Calculated properties

aqueous conversion of [Co(C2H3O2)2(H2O)4]⁺ (octahedral, singlet, ligand bound by 2 carboxyl O) to [Co(C2H3O2)(C2H4O2)(OH)(H2O)3]⁺ (octahedral, quintet, ligand bound by 2 carboxyl O, protonated at carboxyl O), balanced by liquid water; ligand, in any protonation state: acetate / LC-ωPBE-D3(BJ)/SMD//B3LYP-D4 with no outer waters (remark: not checked against measurements) / standard-state Gibbs free energy change (25 °C) 37.1 kJ/mol
aqueous conversion of [Zr(P2O7)(H2O)6] (square antiprismatic, singlet, ligand bound by 2 phosphoryl O) to [Zr(HP2O7)(OH)(H2O)4] (pentagonal bipyramidal, singlet, ligand bound by 2 phosphoryl O, protonated at phosphoryl O), balanced by liquid water; ligand, in any protonation state: pyrophosphate / PBE0-D3(BJ)/SMD//B3LYP-D4 with no outer waters (remark: not checked against measurements) / standard-state Gibbs free energy change (25 °C) -21.0 kJ/mol
the aqueous conversion of [GeF(H2O)2]⁺ (trigonal pyramidal, singlet) to [GeF(H2O)3]⁺ (seesaw, singlet), balanced by liquid water / ωB97M-V/SMD//B3LYP-D4 with 12 explicit outer waters and a learned potential's vibrations (remark: not checked against measurements; unsure by about 10 kJ/mol) / standard-state Gibbs free energy change (25 °C) 3.0 kJ/mol
aqueous conversion of [Sc(C2H4NO2)2(H2O)3]⁺ (capped octahedral, singlet, ligand bound by 2 amine N and 2 carboxyl O) to [Sc(C2H4NO2)(C2H5NO2)(OH)(H2O)2]⁺ (pentagonal bipyramidal, singlet, ligand bound by 1 amine N and 3 carboxyl O, protonated at amine N), balanced by liquid water; ligand, in any protonation state: glycinate / r²SCAN-D4/SMD//B3LYP-D4 with no outer waters (remark: not checked against measurements) / standard-state Gibbs free energy change (25 °C) -5.3 kJ/mol
aqueous conversion of [Zn(CH2N5)2(OH)(H2O)]⁻ (distorted tetrahedral, singlet, ligand bound by 2 ring N) to [Zn(CH2N5)2(OH)(H2O)2]⁻ (trigonal bipyramidal, singlet, ligand bound by 2 ring N), balanced by liquid water; ligand, in any protonation state: 5-aminotetrazolate / LC-ωPBE-D3(BJ)/SMD//B3LYP-D4 with no outer waters (remark: not checked against measurements) / standard-state Gibbs free energy change (25 °C) 17.7 kJ/mol
aqueous conversion of [Ca(NO3)(OH)(H2O)5] (distorted pentagonal bipyramidal, singlet, ligand bound by 1 O) to [Ca(NO3)(OH)(H2O)6] (dodecahedral, singlet, ligand bound by 1 O), balanced by liquid water; ligand, in any protonation state: nitrate / ωB97M-V/SMD//B3LYP-D4 with no outer waters (remark: not checked against measurements) / standard-state Gibbs free energy change (25 °C) 21.0 kJ/mol
aqueous conversion of [WOF2(OH)2]⁻ (trigonal bipyramidal, doublet) to [WOF2(OH)2(H2O)]⁻ (octahedral, doublet), balanced by liquid water / ωB97M-V/SMD//B3LYP-D4 with 12 explicit outer waters and a learned potential's vibrations (remark: not checked against measurements; unsure by about 10 kJ/mol) / standard-state Gibbs free energy change (25 °C) 12.0 kJ/mol
aqueous conversion of [Pb(C2H3O2)2(H2O)] (square pyramidal, singlet, ligand bound by 4 carboxyl O) to [Pb(C2H3O2)2(H2O)2] (pentagonal pyramidal, singlet, ligand bound by 4 carboxyl O), balanced by liquid water; ligand, in any protonation state: acetate / ωB97M-V/SMD//B3LYP-D4 with 12 explicit outer waters and a learned potential's vibrations (remark: not checked against measurements; unsure by about 10 kJ/mol) / standard-state Gibbs free energy change (25 °C) 9.0 kJ/mol